Calculated properties

skutterudite Sn3Ir2Se3 (space group R-3) by r²SCAN+rVV10 → formation enthalpy -0.53 eV/atom
triclinic Ba3AgCr4(PO4)8 (space group P1) by r²SCAN+U → formation enthalpy -2.49 eV/atom